Calculated properties

- Pb4Y3BiO14 (space group R-3m): r2SCAN shifted to the HSE06 gap calculated onset above band gap 0.91 eV, onset of direct absorption at 10 per μm 3.43 eV, direct absorption at 589 nm 0.00 per μm, efficiency of an ideal solar cell 0.5 μm thick by direct absorption 2.1 %
- Ni2InTe3 (space group P-3m1): r2SCAN+rVV10 field gradient Vzz (In) -2.05 ×10²¹ V/m², field gradient's asymmetry (In) 0.00, quadrupole coupling size (In) 38.3 MHz, highest NQR line (In) 6.38 MHz, field gradient Vzz (Te) -9.32 ×10²¹ V/m², field gradient's asymmetry (Te) 0.26
- La2TmInO6 (space group P21/c): r2SCAN volume 14.4 Å³ per atom
- Ra4Ce3O10 (space group I4/mmm): r2SCAN mean Bader charge (Ra) 1.60 e, mean Bader charge (Ce) 2.30 e, mean Bader charge (O) -1.33 e
- Co3Sr8N8 (space group C2/m): HSE06 calculated least direct gap 1.42 eV
- CoScGe (space group P-62m): r2SCAN states at the Fermi level 0.26 per eV per atom
- Sr3Ga2As4 (space group C2/c): r2SCAN+rVV10 gap slope with pressure -8.0 meV/GPa, calculated gap slope with log volume 0.39 eV, calculated least direct gap slope with log volume 0.29 eV, hydrostatic bulk modulus 49.1 GPa
- NiScSb2 (space group P4/nmm): r2SCAN formation energy -0.58 eV per atom
- TlRbSbF5 (space group Cmcm), 121Sb Mössbauer parameters: r2SCAN isomer shift against InSb (Sb) -4.62 mm/s, quadrupole coupling (Sb) 13.68 mm/s, field gradient Vzz (Sb) -31.2 ×10²¹ V/m², field gradient's asymmetry (Sb) 0.13
- Rb2CsHTe (space group P4/mmm): HSE06 calculated band gap 3.10 eV
- Pd7Se4 (space group P21212): r2SCAN bulk modulus 120 GPa
- Os4Y3Ge13 (space group Pm-3n): r2SCAN bulk modulus 128 GPa
- BaSr3Co4O12 (space group P1): r2SCAN+U shifted to the HSE06 gap refractive index at 589 nm (at 27° from c) 2.36, refractive index at 589 nm (at 25° from b) 2.38, refractive index at 589 nm (at 9° from a) 2.74
- Na2SbF5 (space group P212121): r2SCAN hole mass (along b) 5.5 m_e, hole mass (along a) 8.7 m_e, hole mass (along c) 24 m_e
- V2PtC (space group R-3m): r2SCAN mean Bader charge (V) 1.37 e, mean Bader charge (Pt) -0.96 e, mean Bader charge (C) -1.78 e
- In11Sb3O24 (space group P1): r2SCAN mean Bader basin volume (In) 11.8 Å³, mean Bader basin volume (Sb) 9.3 Å³, mean Bader basin volume (O) 12.8 Å³
- Zn4Pt2Ca (space group P42/mnm): r2SCAN wavelength (dip in reflectance) 420 nm, reflectance (dip in reflectance) 46 %
- HgC12N6H8Br2 (space group P-1): r2SCAN+rVV10 shear modulus 5.0 GPa, Young's modulus 13.3 GPa, Poisson ratio 0.34, density 2.81 g/cm³, hydrostatic bulk modulus 12.5 GPa, universal anisotropy index 5.8
- C4H3N3O4 (space group P21/c): r2SCAN+rVV10 distance to the next valence band 0.00 eV
- BaAu11Al (space group C2/m): r2SCAN permittivity at 633 nm (ε1) -12, permittivity at 633 nm (ε2) 15
- Ir4CoCr3 (space group I4/mmm), 193Ir Mössbauer parameters: r2SCAN isomer shift against Ir metal (Ir) 1.08 mm/s
- Sn3SrS4 (space group Pm): r2SCAN+rVV10 volume 24.6 Å³ per atom
- ZrZnGa (space group Pnma): r2SCAN states at the Fermi level per eV per atom of its element (Zr 4d) 0.72, states at the Fermi level per eV per atom of its element (Zn 3d) 0.013, states at the Fermi level per eV per atom of its element (Ga 4s) 0.006, states at the Fermi level per eV per atom of its element (Ga 4p) 0.11
- Ni2TeSe (space group R3m): r2SCAN states at Fermi level with spin-orbit coupling 0.63 per eV per atom